Relaxed structures from a DFT study of these cases:
- C on O's site with added F near the interface of amorphous HfO2 on amorphous InGaZnO4
- C on O's site near the interface of amorphous HfO2 on amorphous InGaZnO4

They can include metastable forms and reference structures, such as a clean host or a free molecule. Learned potentials proposed many of the starting structures, and made any amorphous part.

A periodic cell (CGa20Hf40In20O159Zn20, charge +4), relaxed in r2SCAN:
260
Lattice="11 0 0 0 11 0 0 0 26.3517" pbc="T T T"
O 7.757 1.063 0.042
O 5.982 8.421 0.1
In 1.686 9.333 0.235
O 5.101 0.05 0.438
Ga 0.851 4.394 0.683
O 4.433 5.357 0.683
O 3.394 8.247 0.675
In 9.434 2.211 0.752
Zn 5.117 1.963 0.867
O 10.355 5.679 0.877
O 0.152 8.037 1.122
O 7.551 9.792 1.539
O 7.208 5.601 1.608
Zn 6.973 7.663 1.621
In 1.86 1.059 1.827
In 9.64 9.608 1.831
O 1.79 5.458 1.946
In 4.747 9.604 1.855
O 0.715 10.347 1.89
Zn 7.209 0.687 2.02
O 0.801 2.913 2.019
Zn 5.674 4.421 1.968
O 3.609 2.155 2.151
O 6.436 2.595 2.189
Ga 8.98 5.6 2.204
In 3.572 6.65 2.209
O 9.215 0.848 2.438
O 8.771 7.538 2.401
Ga 0.587 6.826 2.463
O 9.19 3.727 2.561
Zn 2.829 3.807 2.757
O 5.306 7.785 2.785
O 3.139 10.48 2.981
O 1.89 7.875 3.207
O 4.452 4.867 3.395
O 5.865 10.971 3.381
Zn 7.71 3.042 3.546
O 10.414 5.958 3.647
Ga 1.451 9.641 3.643
Zn 4.242 1.042 3.664
In 0.031 3.892 3.787
O 10.298 9.392 3.999
O 1.118 0.556 4.275
In 10.054 0.599 4.324
O 1.946 3.964 4.536
In 9.073 7.623 4.545
O 7.625 5.935 4.661
In 5.78 7.072 4.694
Ga 6.83 10.335 4.793
O 3.666 6.787 4.886
O 7.214 8.594 4.987
O 10.137 2.637 5.17
O 6.909 3.079 5.238
O 8.254 0.44 5.315
O 3.774 1.84 5.394
In 3.649 4.726 5.361
O 1.835 9.342 5.643
In 2.181 0.621 6.05
Ga 7.172 4.722 5.962
Zn 5.521 2.015 6.056
Ga 2.989 7.921 6.104
O 5.939 0.006 6.289
O 5.48 5.413 6.36
O 9.854 7.332 6.501
O 4.707 8.349 6.756
Zn 0.438 8.351 6.75
Ga 10.538 2.862 6.93
Ga 7.851 0.881 7.076
O 0.686 1.407 7.419
O 2.866 4.088 7.384
O 1.908 7.128 7.367
Ga 4.909 10.02 7.446
O 10.977 4.547 7.53
O 8.198 4.785 7.505
Ga 9.658 5.906 7.613
Zn 5.539 6.816 7.741
O 3.199 10.734 7.711
O 6.525 2.063 7.768
O 9.165 2.067 7.916
O 8.646 10.46 7.986
C 3.129 3.154 8.203
Zn 1.54 5.49 8.262
O 0.523 9.293 8.528
O 7.179 7.198 8.693
In 10.359 0.289 8.83
O 4.266 3.211 8.845
In 7.739 3.348 9.038
O 5.86 10.279 8.978
Zn 1.845 1.951 9.076
Ga 2.261 9.928 9.116
Zn 5.502 1.275 9.23
In 7.668 9.109 9.183
O 4.466 6.431 9.291
O 10.307 6.488 9.325
Ga 10.902 8.187 9.934
O 3.543 8.918 9.936
O 1.343 0.27 9.953
Ga 4.394 4.722 9.984
O 2.339 5.402 10.129
O 6.255 4.61 10.24
O 4.242 0.593 10.495
O 6.819 1.956 10.495
Ga 3.099 7.183 10.53
O 9.38 9.033 10.503
O 9.789 1.044 10.677
O 8.895 3.903 10.703
In 6.439 6.745 10.669
Ga 9.62 5.596 10.838
O 1.623 2.652 10.888
Ga 4.903 9.848 10.897
O 6.542 8.886 11.037
O 1.361 7.948 11.053
In 7.985 0.617 11.523
Ga 1.701 4.352 11.597
O 8.306 6.544 11.645
Zn 0.42 0.464 11.675
O 3.857 4.005 11.743
In 3.397 1.882 11.757
O 4.508 6.795 11.818
Zn 6.819 3.479 11.86
O 10.991 5.008 11.906
In 9.759 3.111 12.519
In 8.893 8.54 12.6
O 4.595 9.81 12.726
O 10.982 9.801 12.666
Ga 4.494 5.361 12.94
O 7.866 2.173 13.01
Ga 1.066 8.27 12.995
O 10.898 1.569 13.232
O 6.223 4.698 13.221
O 7.945 10.477 13.18
O 2.696 0.912 13.356
O 2.098 6.659 13.417
O 10.503 7.31 13.373
O 1.57 3.898 13.466
Zn 5.874 8.7 13.54
Zn 7.859 5.913 13.797
O 7.429 7.763 13.821
O 9.45 4.577 13.994
Hf 0.329 5.605 14.15
Zn 3.432 10.232 14.211
Zn 10.399 10.77 14.175
Hf 1.548 2.135 14.501
O 1.912 8.88 14.642
O 4.228 5.479 14.739
Hf 7.497 0.981 14.786
O 5.725 2.286 15.096
O 4.744 8.282 15.183
Hf 3.041 7.152 15.265
Hf 5.708 4.259 15.425
O 9.084 10.968 15.53
O 0.779 0.365 15.559
O 7.373 5.268 15.676
O 8.546 2.417 15.797
O 2.994 2.662 15.821
O 0.209 2.918 15.815
O 1.7 5.628 15.837
O 6.124 10.839 15.755
O 10.264 6.031 15.879
O 3.42 10.71 16.087
Hf 9.19 4.339 16.218
Hf 4.55 1.281 16.533
Hf 10.166 1.291 16.708
Hf 1.291 9.735 16.745
Hf 5.798 9.048 16.788
O 7.486 8.091 16.93
O 2.384 7.878 17.084
O 10.796 8.276 17.123
O 5.406 4.32 17.344
Hf 1.808 3.424 17.428
Hf 0.604 6.43 17.453
O 10.87 4.328 17.652
O 5.024 7.399 17.831
O 10.476 10.617 17.856
O 5.837 1.487 18.035
O 8.293 4.676 17.976
Hf 9.024 8.797 18.13
Hf 6.736 6.138 18.167
O 3.449 2.336 18.267
O 2.244 10.245 18.344
O 1.005 1.882 18.352
O 9.31 2.014 18.362
O 2.105 5.188 18.548
O 5.088 9.914 18.538
O 7.94 10.428 18.598
Hf 3.522 8.496 19
Hf 5.198 3.245 19.149
O 8.101 7.225 19.193
Hf 9.794 3.843 19.331
O 10.574 6.128 19.313
Hf 2.523 0.857 19.633
Hf 9.601 0.44 19.676
O 5.824 5.322 19.71
O 1.636 7.78 19.657
Hf 6.276 0.265 19.76
O 9.958 8.915 19.983
O 6.819 2.522 20.137
O 4.519 1.288 20.343
Hf 1.369 5.777 20.383
O 0.476 0.209 20.581
O 8.609 4.838 20.566
O 4.235 7.604 20.637
O 2.947 9.943 20.594
O 0.438 4.014 20.668
O 9.639 2.247 20.792
O 4.12 3.86 20.764
Hf 9.25 6.763 20.905
O 8.054 0.21 20.961
Hf 0.779 9.137 21.024
O 2.228 2.02 21.303
O 5.94 9.938 21.434
Hf 4.652 5.724 21.574
Hf 7.502 3.547 21.71
O 0.164 7.037 21.752
Hf 0.35 2.227 21.851
O 7.852 7.856 21.851
O 2.534 5.939 22.007
Hf 4.137 9.256 22.209
Hf 4.072 2.357 22.277
O 6.484 5.213 22.297
Hf 7.841 9.809 22.409
O 2.051 8.691 22.591
O 10.019 9.572 22.562
O 3.968 0.25 22.795
O 6.105 2.412 22.814
O 8.95 5.709 22.87
O 5.035 7.413 23.072
O 4.128 4.302 23.197
O 8.636 2.934 23.262
O 0.57 0.828 23.431
O 0.356 3.414 23.49
Hf 7.217 6.748 23.512
Hf 1.544 6.964 23.462
O 8.461 0.123 24.023
O 7.174 8.764 24.118
O 3.171 2.132 24.239
Hf 9.68 4.431 24.29
Hf 10.352 10.443 24.352
O 6.058 0.286 24.523
Hf 7.197 2.015 24.548
O 3.901 9.302 24.464
O 0.087 6.037 24.589
Hf 4.066 0.284 24.808
O 2.96 6.357 24.814
O 5.818 5.879 24.906
O 0.583 8.657 24.88
Hf 1.155 2.102 24.971
Hf 4.002 4.338 25.165
O 8.455 6.393 25.249
Hf 4.572 7.53 25.214
O 5.491 2.941 25.586
O 8.22 3.605 25.621
Hf 10.144 7.315 25.832
Hf 7.205 10.035 25.776
O 10.741 0.859 25.901
O 10.723 3.407 25.912
O 9.251 9.274 25.904
O 2.235 3.695 25.995
O 2.334 0.384 26.099
Zn 7.09 5.09 26.107

A periodic cell (CGa20Hf40In20O159Zn20, charge +4), relaxed in r2SCAN:
260
Lattice="11 0 0 0 11 0 0 0 26.3517" pbc="T T T"
O 7.854 1.081 0.046
O 6.029 8.479 0.109
In 1.681 9.384 0.188
O 4.433 5.746 0.445
O 5.174 0.121 0.459
Ga 0.869 4.454 0.625
O 3.393 8.345 0.666
In 9.495 2.242 0.805
Zn 5.191 2.045 0.885
O 10.378 5.724 0.87
O 0.135 8.072 1.134
O 7.224 5.636 1.583
Zn 6.989 7.699 1.624
O 7.657 9.829 1.555
In 4.744 9.664 1.822
In 1.875 1.073 1.884
O 1.808 5.5 1.895
In 9.695 9.64 1.899
O 0.731 10.354 1.864
Zn 7.242 0.689 1.981
O 0.844 2.955 1.989
O 3.657 2.166 2.146
In 3.602 6.71 2.118
O 6.576 2.566 2.223
Ga 9.007 5.634 2.171
Zn 5.998 4.367 2.295
O 9.232 3.798 2.533
Ga 0.608 6.851 2.45
O 8.757 7.545 2.465
Zn 2.806 3.825 2.599
O 9.199 1.047 2.713
O 5.313 7.867 2.781
O 3.178 10.484 3.003
O 4.44 4.91 3.183
O 1.941 7.864 3.196
O 5.88 0.017 3.361
Zn 8.051 2.65 3.637
Ga 1.479 9.632 3.596
Zn 4.274 1.085 3.669
In 0.068 3.945 3.738
O 10.441 6.016 3.676
O 10.368 9.434 4.041
O 1.205 0.618 4.127
O 2.003 4.002 4.446
In 9.111 7.673 4.575
In 10.209 0.624 4.66
In 5.769 7.401 4.738
O 7.43 6.106 4.838
Ga 6.905 10.49 4.751
O 3.752 6.766 4.951
O 7.314 8.765 4.965
O 9.972 2.893 5.149
O 6.784 3.068 5.057
In 3.772 4.677 5.147
O 8.267 0.595 5.379
O 3.74 1.869 5.408
O 1.879 9.288 5.606
Ga 6.985 4.666 5.853
In 2.228 0.478 5.961
Zn 5.468 2.058 6.118
Ga 2.984 7.865 6.158
O 5.941 0.017 6.274
O 5.301 5.025 6.572
O 9.769 7.558 6.585
O 0.337 0.749 6.771
Ga 9.817 3.491 6.847
O 4.801 8.253 6.775
Zn 0.42 8.495 6.847
Ga 7.723 0.84 7.152
O 2.425 4.137 7.157
O 8.214 4.638 7.293
Ga 4.964 9.975 7.432
O 1.888 7.276 7.501
O 10.704 4.89 7.617
C 2.025 3.227 7.693
Zn 5.525 6.619 7.727
O 3.247 10.648 7.665
O 6.443 2.081 7.799
Ga 9.191 6.279 7.774
O 9.123 2.117 7.868
O 8.56 10.459 8.051
In 10.373 0.388 8.544
O 7.429 7 8.516
Zn 1.074 5.892 8.574
O 0.529 9.439 8.707
O 5.875 10.253 8.961
In 7.715 3.316 9.067
Ga 2.346 9.882 9.12
In 7.608 9.02 9.187
Zn 2.007 2.085 9.261
O 4.534 6.196 9.314
Zn 5.497 1.248 9.376
O 3.924 2.679 9.397
O 10.279 6.721 9.408
Ga 4.283 4.416 9.924
O 3.619 8.802 9.886
O 1.95 0.37 10.101
O 2.255 5.398 10.112
O 6.189 4.388 10.243
Ga 10.861 8.423 10.163
O 7.088 1.824 10.413
O 10.07 0.953 10.482
Ga 3.119 7.097 10.546
O 9.051 3.919 10.572
O 9.216 9.09 10.631
In 6.368 6.502 10.679
Ga 9.655 5.635 10.833
O 6.443 8.601 10.93
O 1.462 2.68 10.987
Ga 4.898 9.673 11.035
O 4.841 0.508 11.054
O 1.395 7.943 11.064
In 8.301 0.5 11.414
Zn 0.631 0.538 11.618
In 3.382 1.767 11.611
O 8.241 6.442 11.627
Ga 1.701 4.373 11.688
O 3.702 3.982 11.803
O 4.494 6.693 11.84
Zn 6.747 3.21 11.878
O -0.001 5.101 11.937
In 9.802 3.138 12.466
O 0.171 9.851 12.531
In 8.682 8.415 12.658
O 4.306 9.381 12.762
O 7.957 2.061 12.929
Ga 4.46 5.249 12.95
Ga 1.081 8.272 12.99
O 7.876 10.379 13.043
O 10.85 1.54 13.188
O 6.173 4.522 13.176
O 2.638 0.918 13.294
O 2.044 6.631 13.412
O 10.438 7.395 13.367
O 1.424 3.892 13.544
Zn 5.623 8.357 13.597
Zn 7.794 5.731 13.782
O 7.249 7.555 13.826
O 9.431 4.532 13.983
Zn 10.416 10.7 14.041
Hf 0.262 5.641 14.158
Zn 3.34 10.245 14.178
Hf 1.499 2.096 14.502
Hf 7.439 0.892 14.684
O 4.228 5.451 14.741
O 1.869 8.829 14.684
O 5.674 2.213 15.068
Hf 2.998 7.114 15.278
O 4.718 8.192 15.33
Hf 5.668 4.182 15.443
O 9.038 10.852 15.368
O 0.722 0.302 15.506
O 8.457 2.313 15.736
O 7.358 5.132 15.661
O 6.098 10.773 15.728
O 2.942 2.609 15.828
O 1.652 5.626 15.818
O 0.13 2.804 15.865
O 10.201 5.974 15.892
O 3.353 10.701 16.047
Hf 9.193 4.23 16.227
Hf 4.539 1.22 16.541
Hf 10.048 1.164 16.588
Hf 1.308 9.709 16.74
Hf 5.855 9.002 16.825
O 7.527 8.007 16.92
O 2.396 7.84 17.11
O 10.804 8.235 17.11
O 5.383 4.281 17.355
Hf 1.797 3.355 17.478
Hf 0.591 6.39 17.451
O 10.892 4.308 17.643
O 10.502 10.587 17.803
O 5.088 7.386 17.919
O 5.869 1.462 18.019
O 8.311 4.614 17.973
Hf 9.046 8.74 18.133
O 3.479 2.263 18.247
Hf 6.761 6.094 18.181
O 9.35 1.983 18.285
O 2.255 10.245 18.344
O 2.119 5.141 18.541
O 5.095 9.923 18.517
O 7.96 10.386 18.528
O 1.035 1.942 18.582
Hf 3.549 8.486 19.018
Hf 5.211 3.202 19.156
O 8.125 7.184 19.204
Hf 9.839 3.788 19.322
O 10.597 6.113 19.309
Hf 9.678 0.415 19.63
Hf 6.319 0.255 19.738
Hf 2.563 0.833 19.669
O 5.862 5.271 19.722
O 1.671 7.764 19.666
O 9.991 8.927 19.964
O 6.849 2.496 20.135
O 4.562 1.283 20.353
Hf 1.399 5.762 20.373
O 0.52 0.171 20.597
O 8.662 4.796 20.564
O 2.997 9.922 20.599
O 9.705 2.197 20.743
O 0.448 4.022 20.706
O 4.272 7.594 20.653
O 4.144 3.841 20.772
O 8.113 0.178 20.892
Hf 9.276 6.726 20.913
Hf 0.81 9.122 21.024
O 2.268 1.996 21.349
O 5.98 9.946 21.427
Hf 4.678 5.721 21.578
Hf 7.502 3.56 21.698
O 0.185 7.036 21.738
O 7.895 7.867 21.83
Hf 0.386 2.227 21.854
O 2.558 5.936 21.988
Hf 4.184 9.242 22.236
Hf 4.108 2.346 22.298
O 6.522 5.232 22.281
Hf 7.889 9.814 22.376
O 2.087 8.7 22.593
O 10.057 9.58 22.565
O 4.022 0.242 22.814
O 6.142 2.426 22.84
O 8.984 5.732 22.868
O 5.087 7.423 23.081
O 8.682 2.952 23.222
O 4.16 4.305 23.195
Hf 1.554 6.973 23.437
O 0.613 0.843 23.456
O 0.402 3.418 23.496
Hf 7.245 6.779 23.509
O 8.494 0.172 23.99
O 7.233 8.803 24.101
O 3.228 2.129 24.266
Hf 9.721 4.441 24.273
Hf 10.371 10.47 24.346
Hf 7.27 2.037 24.543
O 3.941 9.295 24.497
O 6.102 0.333 24.556
O 0.113 6.048 24.602
O 2.972 6.376 24.719
Hf 4.108 0.268 24.83
O 5.883 5.876 24.844
O 0.598 8.676 24.862
Hf 1.21 2.11 24.989
Hf 4.046 4.398 25.154
O 8.47 6.425 25.257
Hf 4.597 7.474 25.281
O 5.572 3.064 25.643
O 8.277 3.625 25.6
Hf 10.153 7.349 25.814
Hf 7.26 10.057 25.763
O 10.784 0.876 25.929
O 10.762 3.423 25.906
O 9.283 9.308 25.884
O 2.297 3.734 26.013
O 2.377 0.418 26.127
Zn 7.064 5.043 26.097

A periodic cell (CGa20Hf40In20O159Zn20, charge +4), relaxed in r2SCAN:
260
Lattice="11 0 0 0 11 0 0 0 26.3517" pbc="T T T"
O 7.807 1.199 0.049
O 6.05 8.478 0.03
In 1.655 9.491 0.209
O 5.148 0.075 0.469
Ga 0.802 4.527 0.591
Zn 5.27 2.028 0.758
In 9.535 2.272 0.782
O 3.377 8.424 0.764
O 10.367 5.839 0.876
O 4.311 5.406 1.09
O 0.14 8.178 1.073
O 7.594 9.903 1.544
O 7.159 5.747 1.589
Zn 6.934 7.836 1.645
O 0.722 2.837 1.844
In 9.647 9.696 1.845
O 0.686 10.464 1.915
Zn 7.219 0.776 1.984
O 3.667 2.173 1.957
Zn 3.191 4.029 1.968
In 1.927 1.108 2.092
O 1.661 5.39 2.094
In 4.635 9.873 2.067
Ga 8.91 5.728 2.234
O 6.419 2.675 2.285
O 9.201 3.864 2.341
Zn 5.813 4.604 2.284
Ga 0.468 6.892 2.373
In 3.458 6.901 2.375
O 8.766 7.662 2.383
O 9.106 1.096 2.64
O 5.282 7.973 2.843
O 1.75 7.903 3.223
O 3.031 10.537 3.258
O 5.858 0.202 3.354
Zn 8.063 2.882 3.549
In 0.136 4.01 3.466
Zn 4.87 2.13 3.563
O 4.446 4.198 3.612
O 10.361 6.045 3.62
Ga 1.299 9.677 3.678
O 10.299 9.498 3.999
O 1.056 0.693 4.382
In 10.01 0.74 4.507
O 7.691 5.975 4.526
O 3.664 6.588 4.644
In 9.097 7.71 4.557
In 5.818 7.107 4.72
Ga 6.825 10.403 4.663
O 9.991 2.926 4.915
O 7.229 8.666 4.913
O 1.553 4.036 5.026
O 6.949 3.071 5.079
O 3.937 2.055 5.386
O 8.258 0.306 5.507
In 3.606 4.444 5.49
O 1.882 9.32 5.57
In 2.638 0.444 5.728
Ga 7.284 4.698 5.807
Ga 2.99 7.794 5.856
Zn 5.697 2.021 6.123
O 5.797 10.963 6.123
Ga 0.218 3.57 6.214
O 5.618 5.445 6.211
O 4.761 8.208 6.516
O 9.78 7.516 6.551
Zn 0.491 8.33 6.806
Ga 7.56 0.289 7.265
O 2.029 7.205 7.279
Ga 4.975 9.828 7.338
C 0.265 2.017 7.395
O 8.303 4.687 7.379
O 0.051 4.963 7.371
O 1.305 1.233 7.491
O 3.261 4.276 7.553
Ga 9.57 6.041 7.638
O 6.789 1.933 7.731
Zn 5.587 6.721 7.661
O 3.334 10.574 7.664
O 10.263 1.782 8.109
Zn 1.784 5.458 8.079
O 8.86 10.382 8.189
O 6.263 10.313 8.547
O 7.281 7.04 8.594
O 0.625 9.157 8.631
In 7.702 3.39 8.955
Ga 2.402 9.749 9.086
Zn 2.231 1.836 9.199
Ga 4.177 4.381 9.225
O 4.502 6.311 9.165
In 7.794 8.906 9.229
Zn 5.533 1.154 9.323
In 10.512 10.955 9.322
O 10.184 6.499 9.382
O 4.03 2.467 9.497
O 6.052 4.386 9.936
O 3.715 8.784 9.923
O 1.615 0.103 10.035
Ga 0.006 8.033 10.036
O 2.423 5.198 10.066
O 7.017 1.891 10.358
In 6.338 6.479 10.53
Ga 3.191 6.966 10.458
O 9.507 9.016 10.565
O 8.824 3.864 10.668
Ga 9.623 5.515 10.868
O 6.538 8.675 10.93
O 4.874 0.318 10.993
O 9.903 1.037 10.956
O 1.61 2.451 10.971
O 1.506 7.779 11.037
Ga 4.897 9.507 11.241
In 7.978 0.52 11.505
Ga 1.779 4.182 11.617
O 8.211 6.426 11.578
In 3.642 1.819 11.665
Zn 6.789 3.361 11.727
O 0.042 4.889 11.839
O 4.553 6.679 11.762
Zn 0.83 0.594 11.871
O 3.655 3.868 12.063
In 9.773 2.959 12.441
In 8.748 8.371 12.571
O 0.294 9.827 12.633
Ga 4.492 5.251 12.891
O 7.801 2.058 12.983
Ga 1.131 8.202 12.976
O 4.424 9.293 12.975
O 6.223 4.548 13.116
O 7.881 10.312 13.105
O 2.643 0.87 13.226
O 10.498 7.267 13.211
O 10.838 1.511 13.409
O 2.104 6.602 13.444
O 1.405 3.803 13.567
Zn 7.849 5.699 13.709
O 9.477 4.459 13.935
O 7.422 7.551 13.884
Zn 5.804 8.39 13.905
Hf 0.346 5.543 14.095
Zn 10.357 10.627 14.058
Zn 3.32 10.224 14.218
Hf 1.542 2.046 14.537
Hf 7.419 0.901 14.725
O 4.331 5.512 14.709
O 1.906 8.775 14.735
O 5.669 2.213 15.122
Hf 3.076 7.108 15.311
Hf 5.689 4.194 15.432
O 9.002 10.834 15.408
O 4.793 8.197 15.546
O 0.696 0.249 15.562
O 7.409 5.071 15.607
O 8.492 2.309 15.748
O 1.734 5.59 15.842
O 10.282 5.926 15.835
O 6.055 10.765 15.754
O 2.984 2.612 15.863
O 0.212 2.778 15.946
O 3.261 10.747 16.065
Hf 9.217 4.233 16.189
Hf 4.532 1.19 16.568
Hf 10.047 1.152 16.584
Hf 1.323 9.665 16.724
O 7.57 7.78 16.94
Hf 6.027 9.073 17.032
O 10.81 8.203 17.102
O 2.432 7.807 17.168
O 5.432 4.392 17.371
Hf 0.619 6.361 17.419
Hf 1.792 3.336 17.488
O 10.897 4.312 17.683
O 10.355 10.55 17.823
O 5.913 1.543 18.015
O 8.343 4.63 17.973
O 5.192 7.502 18.12
Hf 9.038 8.677 18.13
Hf 6.807 6.106 18.192
O 9.347 1.953 18.306
O 3.49 2.273 18.271
O 7.552 10.067 18.294
O 2.151 10.219 18.393
O 4.901 10.096 18.495
O 1.032 1.902 18.607
O 2.125 5.132 18.573
Hf 3.545 8.521 19.031
Hf 5.229 3.255 19.147
Hf 9.821 3.771 19.324
O 10.624 6.174 19.334
O 8.146 7.184 19.285
Hf 6.299 0.294 19.667
Hf 9.847 0.42 19.652
Hf 2.593 0.834 19.66
O 1.71 7.778 19.734
O 5.937 5.264 19.808
O 10.005 8.996 19.956
O 6.863 2.56 20.144
O 4.589 1.335 20.369
Hf 1.393 5.775 20.375
O 8.711 4.818 20.612
O 3.014 9.951 20.625
O 8.142 0.1 20.662
O 0.606 0.184 20.658
O 9.782 2.166 20.743
O 0.436 4.048 20.721
O 4.287 7.65 20.718
O 4.14 3.901 20.77
Hf 9.285 6.758 20.96
Hf 0.842 9.123 21.038
O 2.293 2.039 21.32
O 5.979 10.032 21.427
Hf 4.655 5.773 21.566
Hf 7.404 3.707 21.68
O 0.185 7.089 21.79
Hf 0.427 2.264 21.863
O 7.885 7.921 21.874
O 2.546 5.972 22.028
Hf 4.19 9.318 22.239
Hf 4.1 2.387 22.28
Hf 7.897 9.893 22.319
O 6.451 5.348 22.398
O 10.035 9.665 22.543
O 2.103 8.722 22.623
O 4.001 0.316 22.829
O 6.12 2.499 22.829
O 8.925 5.83 22.91
O 8.667 3.031 23.113
O 4.123 4.355 23.195
O 5.062 7.529 23.178
O 0.643 0.895 23.484
O 0.426 3.468 23.492
Hf 1.562 7.007 23.469
Hf 7.186 6.914 23.561
O 8.471 0.294 23.926
O 7.201 8.955 24.058
Hf 9.725 4.467 24.188
O 3.213 2.22 24.287
Hf 10.342 10.542 24.329
Hf 7.286 2.106 24.486
O 3.862 9.405 24.507
O 6.059 0.444 24.59
O 0.065 6.118 24.592
Hf 4.067 0.372 24.848
O 2.955 6.43 24.888
O 0.567 8.76 24.858
Hf 1.203 2.153 25.033
Hf 4.06 4.462 25.115
O 5.68 5.936 25.064
O 8.359 6.604 25.292
Hf 4.526 7.68 25.294
O 8.25 3.735 25.482
O 5.573 3.139 25.598
Hf 10.108 7.438 25.79
Hf 7.189 10.134 25.77
O 10.733 0.928 25.896
O 10.728 3.504 25.854
O 9.239 9.412 25.869
O 2.347 0.486 26.135
O 2.291 3.844 26.055
Zn 7.102 5.138 26.105
